Calculated properties

Compound  Space group  Functional  Remark  Result
B12 Cr2 Nd3 W1  Cmmm  DFT-r2SCAN  4f moments left out  max. atomic moment 1.87 μB; magnetization 0.00 T; absolute spin polarisation at the Fermi level 0.00 %; E(lowest non-FM order) − E(FM) -276 meV per magnetic atom
As2 Be4 Te1  I-4m2  DFT-r2SCAN  -  bulk modulus B 75 GPa
F1 O4 Tm3  C2/m  DFT-r2SCAN  -  rigidity modulus 33 GPa; Young's modulus of elasticity 87 GPa
Al1 C1 Ca1 Mg1 N1  P3m1  DFT-r2SCAN  -  magnetization M 0.0 μ_B/atom
Bi6 Ga1 Sb3 Sr11  Iba2  r²SCAN+rVV10  -  cell volume per atom 35 Å^3/atom
Au1 In4 Te2  P-3m1  r²SCAN+rVV10  -  rigidity modulus 8 GPa; Young's modulus of elasticity 22 GPa
h-GaTe  -  DFT-r2SCAN  -  λ (r2SCAN, electron doping of 0.05 e/atom) 0.41; Allen-Dynes logarithmic average frequency ω_ln for n-type doping of 0.05 carriers per atom, calculated with r2SCAN 8.8 meV; anisotropic T_c at a doping of 0.05 electrons per atom (r2SCAN) 0.5 K; r2SCAN superconducting transition temperature at a doping of 0.05 electrons per atom 0.4 K
O2 V1  I-4m2  DFT-r2SCAN  -  max. atomic moment 0.76 μB; magnetization 0.00 T; absolute spin polarisation at the Fermi level 0.00 %; E(lowest non-FM order) − E(FM) -15 meV per magnetic atom